## HgCdSTe (#160), (10-10) in-plane biaxial strain of -3.6%, no out-of-plane cell relaxation
Stillinger-Weber (force field) results
lowest q = 0 optical phonon frequency ν_opt (minus sign if imaginary): 31.79 cm-1

## TaNbC2 (P-6)
PET-MAD-S 1.6 (machine-learned potential) results
lowest q = 0 optical phonon frequency ν_opt (minus sign if imaginary): 139.3 cm-1

## In2PdPtTi2 (#187)
MACE-MPA-0 (machine-learned potential) results
lowest q = 0 optical phonon frequency ν_opt (minus sign if imaginary): 23.94 cm-1

## K2AuCuS2 (C2/m)
PET-OMat-S+D3(BJ) (machine-learned potential) results
lowest q = 0 optical phonon frequency ν_opt (minus sign if imaginary): 43.53 cm-1

## AlTiSi (#63)
PET-OMAD-S (machine-learned potential) results
lowest q = 0 optical phonon frequency ν_opt (minus sign if imaginary): 169.8 cm-1

## BiAuS2 (#166), -1.5% (0001) biaxial strain
N12 results
lowest q = 0 optical phonon frequency ν_opt (minus sign if imaginary): 40.68 cm-1
average ε∞: 8.889
orientationally averaged refractive index in the long-wavelength limit: 2.981

## CdHg2Zn2S5 (I-4m2), on the lattice of CdHg2Zn2Se5
DFT-r2SCAN results
lowest q = 0 optical phonon frequency ν_opt (minus sign if imaginary): 21.25 cm-1

## CaPbO2 (#62), at 8 GPa
DFT-PBEsol results
lowest q = 0 optical phonon frequency ν_opt (minus sign if imaginary): 31.48 cm-1
average ε∞: 6.101
orientationally averaged refractive index in the long-wavelength limit: 2.470

## RhFe3 (#221)
PET-OMat-S (machine-learned potential) results
remark: not the ground state
lowest q = 0 optical phonon frequency ν_opt (minus sign if imaginary): 149.6 cm-1

## InGa4NAs4 (R3m)
PET-MAD-S 1.6 (machine-learned potential) results
lowest q = 0 optical phonon frequency ν_opt (minus sign if imaginary): 40.99 cm-1

## PdSrP (#109), -0.5% [100] uniaxial strain
DFT-PBEsol results
lowest q = 0 optical phonon frequency ν_opt (minus sign if imaginary): 103.1 cm-1

## Zn4CdSe4Te (#160)
GAM results
lowest q = 0 optical phonon frequency ν_opt (minus sign if imaginary): 26.33 cm-1

## GaInAsP (#115), under uniaxial strain of +1.5% in the [001] direction, other dimensions fixed
DFT-PBEsol results
lowest q = 0 optical phonon frequency ν_opt (minus sign if imaginary): 49.09 cm-1

## Sc4As3S (#65), -2% (001) biaxial strain
DFT-HSE06 results
lowest q = 0 optical phonon frequency ν_opt (minus sign if imaginary): 116.0 cm-1

## HfLi2Br2I4 (#12)
DFT-PBEsol results
lowest q = 0 optical phonon frequency ν_opt (minus sign if imaginary): 14.49 cm-1
average ε∞: 4.230
orientationally averaged refractive index in the long-wavelength limit: 2.057

## PbCaSr2Te4 (#10)
DFT-r2SCAN results
lowest q = 0 optical phonon frequency ν_opt (minus sign if imaginary): 41.11 cm-1
average ε∞: 7.013
orientationally averaged refractive index in the long-wavelength limit: 2.648